When the (101) TaCaGe surface (P4/nmm, tetragonal) (3.6 Å thick film) is calculated with AM05 (remark: doubtful: it includes the strain energy of another functional's geometry), the surface energy σ is 1.8 J m⁻².

We ran r²SCAN+D3(BJ)-ATM on substitutional niobium on the molybdenum site (site 4 of 4) in ordered MoGe0.75Si1.25 (P4mm, tetragonal) (1/16 substitution) and found that its ΔE_sub is 0.0 eV.

We ran hybrid DFT (HSE06) on FeTaAs (Pnma, orthorhombic) and found that its density of states within about 0.4 eV of the Fermi energy is 0.232 states/eV per atom.

We ran hybrid DFT (HSE06) on Ge substituting for P in GaAl5PAs5 (Pmm2) (1 in 4) and found that its ΔE_sub is 2.3 eV.

We ran DFT (PBEsol) on substitutional titanium on the vanadium site in WV (Pm-3m, cubic) (1/16 substitution) and found that its density of states within about 0.4 eV of the Fermi energy is 0.928 states/eV per atom.

We ran mBEEF on Sn5Ge5Si2 (Pm, monoclinic) and found that its density of states within about 0.4 eV of the Fermi energy is 0.045 states/eV per atom.

When the (11-20) Ni2Co3Fe surface (P3m1, trigonal) (4.9 Å thick film) is calculated with hybrid DFT (HSE06) (remark: doubtful: it includes the strain energy of another functional's geometry), the surface energy σ is 1.9 J m⁻².

We ran PBEsol+DMFT on substitutional vanadium on the aluminum site (next to 1 N) in Al6C3N2 (R-3m, rhombohedral) (1/24 substitution) and found that its largest local d moment surviving at long times in the paramagnet is 2.247 μ_B and its max. instantaneous d moment is 2.576 μ_B.

When substitutional antimony on the cadmium site (site 5 of 5) in ordered Cd0.625Zn0.375S0.75Te0.25 (R3m, rhombohedral) (1/15 substitution) is calculated with DFT (LDA) (remark: doubtful: the moment doesn't fit the electron count, so bands are partly filled on this k-mesh), the net spin magnetisation per cell is 0.526 μ_B and the largest on-site spin moment is 0.306 μ_B.

When substitutional silver on the palladium site (site 2 of 4) in ZnAu2Pd9 (P4/mmm, tetragonal) (1/36 substitution) is calculated with hybrid DFT (HSE06), the density of states within about 0.4 eV of the Fermi energy is 0.691 states/eV per atom.

When a neutral zinc-on-scandium antisite in B2 ZnSc (32-site supercell, μ_Sc at the Sc-rich limit) is calculated with DFT (LDA) (remark: doubtful: it includes the strain energy of another functional's geometry), the defect formation energy is 1.8 eV.

We ran r²SCAN+D3(BJ)+SOC on ZnTa (P4/nmm, tetragonal) and found that its density of states within about 0.4 eV of the Fermi energy is 0.758 states/eV per atom.

When the (101) Ni2TiSi3 surface (I4/mmm, tetragonal) (7.3 Å thick film) is calculated with hybrid DFT (HSE06), the electron work function is 4.5 eV.

When Bi8O8TeS3 (C2/m) is calculated with DFT (r2SCAN), the volume is 19 Å3/atom.

We ran hybrid DFT (HSE06) on Al2InNP2 (Imm2, orthorhombic) and found that its lattice parameter a is 3.763 Å, its lattice parameter b is 11.05 Å, its unit-cell parameter c is 5.255 Å, its D_calc is 3.719 g/cm^3, its average nearest-neighbor distance is 2.096 Å and its average distance from In to its 4 nearest neighbors is 2.389 Å.

We ran r²SCAN+D3(BJ) on ordered In0.5Ga0.5Se (C2/m, monoclinic) and found that its hole effective mass (harmonic mean over directions) is 0.274 m_0.

When Hf2Cu2Sc2AsS7 (Pmc2_1, orthorhombic) (well-separated dopants) is calculated with PET-MAD-S 1.6 (machine-learned potential) (remark: doubtful: the cell, or its vacuum, may be too small for this result), the pairwise interaction energy ΔE_int (positive = repulsive) is 0.031 eV.

We ran DFT (PBEsol) on a neutral phosphorus-on-iron antisite in skutterudite Fe4EuP12 (34-atom supercell, referenced to the pure elements) and found that its defect formation energy is 2.0 eV.

When a neutral vacant aluminum site in AlZn2Ca5 (Fmmm, orthorhombic) (32-atom simulation cell) is calculated with hybrid DFT (HSE06), the density of states within about 0.4 eV of the Fermi energy is 0.661 states/eV per atom.

We ran hybrid DFT (HSE06) on substitutional hafnium on the barium site in rhombohedral BiBaO3 (R-3, rhombohedral) (1/8 substitution) and found that its calculated largest energy gap near the Fermi level is 0.719 eV and its calculated energy of the lowest unoccupied state relative to the highest occupied state is 0.000 eV.

When InCrHf2 (P4/mmm, tetragonal) is calculated with DFT (PBEsol), the Debye temperature (elastic) is 267.7 K.

We ran hybrid DFT (HSE06) on the (100) ordered ZrIn0.5Al0.5 surface (I-4m2, tetragonal) (4.1 Å thick film) and found that its density of states within about 0.2 eV of the Fermi energy is 0.444 states/eV per atom.

We ran DFT (PBEsol) on the (100) GaCu2Ni3 surface (Cmmm, orthorhombic) (3.7 Å thick film) and found that its density of states within about 0.2 eV of the Fermi energy is 0.890 states/eV per atom.

We ran DFT (r2SCAN) on Ir substituting for In in InTe (Fm-3m) (1 in 16) and found that its lattice parameter a is 6.200 Å, its average of the 6 shortest interatomic distances from the doping site is 2.735 Å and its atomic volume change ΔΩ/Ω_0 is -1.448 %.

When substitutional chromium on the tantalum site in cubic double perovskite TaAlSr2O6 (1/4 substitution) is calculated with hybrid DFT (HSE06), the calculated energy of the lowest unoccupied state relative to the highest occupied state is 1.667 eV, the net spin magnetisation per cell is 1 μ_B and the largest on-site spin moment is 1.138 μ_B.

When the (11-20) SnGaZr4C2 surface (P-6m2, hexagonal) (8.3 Å thick film) is calculated with DFT (r2SCAN), the electron work function is 3.2 eV.

We ran DFT (PBEsol) on the (010) Gd2Si2O7 surface (P2_1/c, monoclinic) (11.0 Å thick film) and found that its largest on-site spin moment is 6.857 μ_B.

We ran DFT (r2SCAN) on ordered Ba0.75Sr0.25O (Cmmm, orthorhombic) and found that its Debye temperature (elastic) is 324.4 K.

We ran TM on Ga2BP3 (P3m1, trigonal) (remark: doubtful: it includes the strain energy of another functional's geometry) and found that its ΔH_f is -0.1 eV atom⁻¹.

When the (10-10) surface of YAu4Zn3 (R-3m) (3.8 Å film) is calculated with hybrid DFT (HSE06), the electron work function is 4.2 eV.

When substitutional aluminum on the cobalt site (next to 9 Co and 3 Ni) in Cu2Ni2Co3 (R3m, rhombohedral) (16.7% Al doping) is calculated with DFT (r2SCAN), the density of states within about 0.4 eV of the Fermi energy is 0.775 states/eV per atom, the spin polarization near the Fermi level is -60.68 %, the net spin magnetisation per cell is 11.3 μ_B and the largest on-site spin moment is 1.979 μ_B.

When Ca3Zn4 (Immm) is calculated with optB88-vdW, the volume is 24 Å3/atom.